Q: What does PBEsol give for the band of the Hf-Cl stretch of Cl bonded to Hf (the higher in wavenumber of 2 such; one mode per cell) at the reacting site after the step S-H* + HfCl4 → S-HfCl3* + HCl on Ge(100)-(2×1), with one SH and one H on each dimer, and every SH on the same side of the row (1.3 nm² cell) (remark: not checked against measurements; the product may have lower forms; rough, from few k-points)?
A: The total in-plane IR intensity per cell (both components added) is 6.8 km/mol.

Task: estimate the PW6B95-D3(BJ)//ωB97X-D3(BJ) result for the gas-phase reaction Ru(C2H5)Cp(CO)2 + SiH3NHSiH3 → Ru(N(SiH3)2)Cp(CO)2 + C2H6 (second reactant: a molecular model of an imide bridge; surface modeled: silicon nitride) (remark: not checked against measurements; one step's saddle wasn't found in DFT).
Answer: TS enthalpy at 298 K relative to separated reactants (singlet pathway, step 1 of 2) 188.1 kJ mol⁻¹

Task: estimate the r²SCAN-D4/SMD//B3LYP-D4 result for H3PO4-promoted Si–O hydrolysis in water of Si(CH3)F2-OSiH3 (a cluster model of low-k organosilicate glass) (3 further explicit waters, etchant at 1 mol/L, associative path) (remark: this method missed its lab check; the change with temperature is unreliable).
Answer: base-10 logarithm of the per-bond Eyring rate in s⁻¹ at 80 °C and an etchant concentration of 1 mol L⁻¹ 3.2 and base-10 logarithm of the per-bond Eyring rate in s⁻¹ at 160 °C and an etchant concentration of 1 mol L⁻¹ 3.1

Q: What does optB86b-vdW on r²SCAN geometries give for titanium diffusion by exchange with a vacancy in V2AlC (vanadium aluminum carbide) in P63/mmc (on Al's site, paired with a vacancy of Al) (remark: the same calculation in r2SCAN missed its lab check)?
A: The extrinsic diffusion activation energy (fixed vacancy concentration) is 1.03 eV.